First-principles data

At the r2SCAN+rVV10 level, MnAsS4 (space group C2/m) shows an upper limit of the phonon spectrum of 388 cm⁻¹, an average phonon wavenumber of 234 cm⁻¹, a Debye temperature θ_D from the average phonon frequency of 450 K, a width of the largest phonon bandgap of 0 cm⁻¹, a zero-point energy of 43.6 meV per atom and an isochoric specific heat capacity (298 K) of 0.517 kJ/(kg K).

According to DFT-r2SCAN, GeTe2 (space group I-42d, No. 122) has a powder d_eff of 235 pm/V, a max. d_SHG (all polarizations parallel) of 321 pm/V and a Miller's rule coefficient Δ of 0.242 pm/V.

At the r2SCAN+rVV10 level, ZrGeTeSe3 (space group Cmc21) shows an upper limit of the phonon spectrum of 276 cm⁻¹, an ω_LO,max at Γ of 276 cm⁻¹, an average phonon wavenumber of 149 cm⁻¹, a Debye temperature θ_D from the average phonon frequency of 286 K, a width of the largest phonon bandgap of 16 cm⁻¹ and a zero-point energy of 27.7 meV per atom.

At the r2SCAN + spin-orbit coupling level, negative charge carriers (e⁻) in calcium molybdenum oxide (CaMo2O7) (space group P2_1, No. 4) (remark: The electrons are so heavy that they may hop rather than move in bands, which the calculation assumes) shows an absolute Seebeck coefficient S(T = 600 K) at doping level N = 1e+18 cm⁻³ of -795 μV K⁻¹, an absolute Seebeck coefficient S(T = 600 K) at doping level N = 1e+19 cm⁻³ of -597 μV K⁻¹, an absolute Seebeck coefficient S(T = 600 K) at doping level N = 1e+20 cm⁻³ of -398 μV K⁻¹ and an absolute Seebeck coefficient S(T = 600 K) at doping level N = 1e+21 cm⁻³ of -199 μV K⁻¹.

According to HSE06 + spin-orbit coupling, negative charge carriers (e⁻) in YAgP2S6 (space group P-31c, No. 163) has an absolute Seebeck coefficient S(T = 600 K) at doping level N = 1e+18 cm⁻³ of -714 μV K⁻¹, an absolute Seebeck coefficient S(T = 600 K) at doping level N = 1e+19 cm⁻³ of -516 μV K⁻¹, an absolute Seebeck coefficient S(T = 600 K) at doping level N = 1e+20 cm⁻³ of -317 μV K⁻¹ and an absolute Seebeck coefficient S(T = 600 K) at doping level N = 1e+21 cm⁻³ of -119 μV K⁻¹.

According to DFT-r2SCAN, LiAlSi2O6 (space group C2/c) has a minimum Si–O interatomic distance of 1.59 Å, a minimum Al–O interatomic distance of 1.82 Å and a minimum Li–O interatomic distance of 2.08 Å.

At the DFT-r2SCAN level, YAg(SeO4)2 (space group R-3, No. 148) (remark: has imaginary modes; without LO-TO splitting) shows a highest optical phonon frequency at Γ of 956 cm⁻¹.

According to DFT-r2SCAN, arsenopyrite-type RuSbTe (at 600 kelvin) has a phononic part of the thermal conductivity for heat flow along the crystallographic a axis of 8.6 W/m·K, a κ_L,b of 8.7 W/m·K and a phonon thermal conductivity parallel to c of 8.8 W/m·K.